Computed values

* MgSc2Zn (Fm-3m): BEEF-vdW formation enthalpy -0.17 eV per atom
* Mg4TeSeCl4 (C2/m): DFT (LDA) formation enthalpy -1.69 eV per atom
* Cr8BC3 (C2): PET-OMat-S (machine-learned potential) formation enthalpy -0.10 eV per atom
* Ba7SrPd2Au6 (Fmm2): MACE-MPA-0 (machine-learned potential) formation enthalpy -0.69 eV per atom
* BaCaBiBr (R-3m): DFT-PBEsol formation enthalpy -1.49 eV per atom
* Ti5Pd3 (P4/mmm): vdW-DF2 (remark: doubtful: it includes the strain energy of another functional's geometry) formation enthalpy -0.39 eV per atom
* Sn6Te7S2 (P1): DFT (LDA) (remark: doubtful: it includes the strain energy of another functional's geometry) formation enthalpy -0.26 eV per atom
* Pd8AuSn6 (R-3): DFT (r2SCAN) (remark: doubtful: it includes the strain energy of another functional's geometry) formation enthalpy -0.40 eV per atom
* Y4N2S2Se (C2/m): hybrid DFT (HSE06) formation enthalpy -2.10 eV per atom
* Cd2SnPbP4 (I-4): hybrid DFT (HSE06) formation enthalpy -0.05 eV per atom
* YClBr2 (C2/m), sheet, 1 layer: r2SCAN+D3(BJ)-ATM+SOC (remark: doubtful: it includes the strain energy of another functional's geometry) formation enthalpy -2.42 eV per atom
* Mg2CdHgSe4 (P3m1): r2SCAN+SOC (remark: doubtful: it includes the strain energy of another functional's geometry) formation enthalpy -0.99 eV per atom